- InZn₂Mg₅ [I4/mcm]: r²SCAN (remark: metallic, and in good metals electrons carry most of the heat) ratio of bulk modulus to shear modulus 2.58, longitudinal sound velocity vL 4.38 km/s, transverse wave speed cT 2.21 km/s, Debye-averaged speed of sound 2.48 km/s, Debye temperature (ΘD) 269 K, minimum lattice thermal conductivity κ_min 0.65 W/mK
- Al₃Ca₈ [P-1]: r²SCAN (remark: metallic, and in good metals electrons carry most of the heat) ratio of bulk modulus to shear modulus 1.39, longitudinal sound velocity vL 5.37 km/s, transverse wave speed cT 3.26 km/s, Debye-averaged speed of sound 3.60 km/s, Debye temperature (ΘD) 337 K, minimum lattice thermal conductivity κ_min 0.65 W/mK
- Al₆PtNi₅ [Cmmm]: r²SCAN (remark: metallic, and in good metals electrons carry most of the heat) ratio of bulk modulus to shear modulus 2.39, longitudinal sound velocity vL 6.19 km/s, transverse wave speed cT 3.21 km/s, Debye-averaged speed of sound 3.59 km/s, Debye temperature (ΘD) 464 K, minimum lattice thermal conductivity κ_min 1.3 W/mK
- AlRuCoSc [F-43m]: r²SCAN (remark: metallic, and in good metals electrons carry most of the heat) ratio of bulk modulus to shear modulus 1.94, longitudinal sound velocity vL 5.70 km/s, transverse wave speed cT 3.15 km/s, Debye-averaged speed of sound 3.51 km/s, Debye temperature (ΘD) 432 K, minimum lattice thermal conductivity κ_min 1.1 W/mK
- Cu₃PtCa₂Ge₄ [P-4m2]: r²SCAN (remark: metallic, and in good metals electrons carry most of the heat) ratio of bulk modulus to shear modulus 3.22, longitudinal sound velocity vL 4.27 km/s, transverse wave speed cT 2.00 km/s, Debye-averaged speed of sound 2.26 km/s, Debye temperature (ΘD) 258 K, minimum lattice thermal conductivity κ_min 0.68 W/mK
- TeSe₂ [P-3m1]: r²SCAN+rVV10 ratio of bulk modulus to shear modulus 1.62, longitudinal sound velocity vL 3.12 km/s, transverse wave speed cT 1.81 km/s, Debye-averaged speed of sound 2.01 km/s, Debye temperature (ΘD) 199 K, minimum lattice thermal conductivity κ_min 0.41 W/mK
- Heusler InPd₂Dy: r²SCAN (remark: metallic, and in good metals electrons carry most of the heat) ratio of bulk modulus to shear modulus 3.32, longitudinal sound velocity vL 3.91 km/s, transverse wave speed cT 1.81 km/s, Debye-averaged speed of sound 2.04 km/s, Debye temperature (ΘD) 227 K, minimum lattice thermal conductivity κ_min 0.59 W/mK
- Ni4Si [I4/m]: r²SCAN (remark: metallic, and in good metals electrons carry most of the heat) ratio of bulk modulus to shear modulus 3.40, longitudinal sound velocity vL 6.29 km/s, transverse wave speed cT 2.89 km/s, Debye-averaged speed of sound 3.26 km/s, Debye temperature (ΘD) 444 K, minimum lattice thermal conductivity κ_min 1.4 W/mK